Computed values

rhombohedral AlGa4NP4 (space group R3m) by HSE06 -> E_form -0.5 eV/atom
Sc4MoIr3 (space group I4/mmm) by MS1 (remark: doubtful) -> E_form -0.6 eV/atom
orthorhombic WSi2C3 (space group Cmc2_1) by PET-OMat-S (machine-learned potential) -> E_form 0.2 eV/atom
Ir3CuAl4 (space group I4/mmm), I4/mmm order with 50% unlike pairs by r2SCAN -> E_form -0.9 eV/atom
rhombohedral Ba6Pt5O15 (space group R32) by r2SCAN -> E_form -1.8 eV/atom
rhombohedral Mg3Hg4Se2Te5 (space group R3m) by HSE06 -> E_form -0.7 eV/atom
tetragonal Fe2Co4AlSi (space group P4/nmm) by r2SCAN -> E_form -0.4 eV/atom
orthorhombic FeAl (space group Pnma) by AM05 (remark: doubtful: it includes the strain energy of another functional's geometry) -> E_form -0.3 eV/atom; vs experiment: FeAl (B2, Pm-3m): formation enthalpy -50 kJ/mol